Simulation summary

[LDA] CdPbTe2 (space group P3m1, no. 156): hole effective mass mh* harmonically averaged over directions = 0.409 m_0
[GGA-PBEsol] HfZr3O8 (space group I-42m), at 12 GPa: hole effective mass mh* harmonically averaged over directions = 1.083 m_0
[GGA-PBEsol] Cl6Cs2NaY (space group P4/mmm, no. 123), P = 8 GPa (remark: doubtful): hole effective mass mh* harmonically averaged over directions = 2.273 m_0
[mBJ] HfO5W (space group C2, no. 5) (remark: doubtful): hole effective mass mh* harmonically averaged over directions = 3.810 m_0
[r2SCAN+rVV10] Mg2O8Ti3 (space group P6_3mc, no. 186), lattice fixed to that of Mg2Zr3O8 (remark: doubtful): hole effective mass mh* harmonically averaged over directions = 6.555 m_0
[r²SCAN] Sc2In3AlN6 (space group Fmmm), +2.25% shear strain between [010] and [001] (remark: doubtful: the k-points may have missed a band edge, or a crossing of bands): hole effective mass mh* harmonically averaged over directions = 0.591 m_0
[LDA] BaCaZr2O6 (space group I-42m), on the lattice of SrCaZr2O6: hole effective mass mh* harmonically averaged over directions = 1.196 m_0
[GGA-PBE] SnGe3Si2N8 (space group Imm2) (remark: doubtful): hole effective mass mh* harmonically averaged over directions = 0.948 m_0
[GGA-PBEsol] Cd5S3Se3Zn (space group P3m1, no. 156): hole effective mass mh* harmonically averaged over directions = 0.258 m_0, G_Hill = 17.84 GPa, modulus of elasticity (Hill average) = 48.55 GPa, elastic constant C11 = 86.23 GPa, elastic constant C12 = 44.97 GPa
[GGA-PBEsol] Pb2HfTiO6 (space group P4mm): hole effective mass mh* harmonically averaged over directions = 0.504 m_0
[PBE+D3(BJ)] Sb2Se3 (space group Pnma, no. 62), (100) plane strained biaxially by -2% (remark: doubtful: the k-points may have missed a band edge, or a crossing of bands): hole effective mass mh* harmonically averaged over directions = 0.655 m_0
[GGA-PBE] ordered Ge0.2Si0.8C (space group Cm, no. 8), P = 12 GPa: hole effective mass mh* harmonically averaged over directions = 0.484 m_0